Compound  Case  Functional  Remark  Result
amorphous indium-gallium oxide (1:1 In:Ga)  O atom (bonded to 1 In and 2 Ga; 3.14 Å from the defect) at an O vacancy (charge 0; the missing O was bonded to 2 In and 1 Ga; nearest metals In at 1.8 Å, In at 2.3 Å, Ga at 3.0 Å, Ga at 3.1 Å and Ga at 3.3 Å)  r²SCAN  such values missed their lab check; a learned potential made the glass  electric quadrupole coupling constant C_Q of the O-17 nucleus 5.43 MHz; asymmetry ηQ of the quadrupole coupling tensor 0.86
amorphous InGaZnO4 of low density (5.53 g/cm³)  O atom (bonded to 1 In and 3 Zn at 2.00 to 2.14 Å), defect-free, quenched sample 1  HSE06 on r2SCAN geometries  such values missed their lab check; a learned potential made the glass  electric quadrupole coupling constant C_Q of the O-17 nucleus 3.31 MHz
amorphous indium-gallium oxide (1:2 In:Ga)  O atom (bonded to 1 In and 3 Ga; 3.77 Å from the defect) at interstitial H (charge +1; as a hydroxyl; nearest metals Ga at 2.4 Å, Ga at 2.5 Å, In at 2.6 Å, In at 2.9 Å and In at 3.1 Å)  LAK on r2SCAN geometries  such values missed their lab check; a learned potential made the glass  electric quadrupole coupling constant C_Q of the O-17 nucleus -2.02 MHz
amorphous In-Ga-Zn oxide (In:Ga:Zn = 4:1:1)  O atom (bonded to 4 In at 2.06 to 2.24 Å), defect-free, quenched sample 1  r2SCAN with semicore states  such values missed their lab check; a learned potential made the glass  electric quadrupole coupling constant C_Q of the O-17 nucleus 2.05 MHz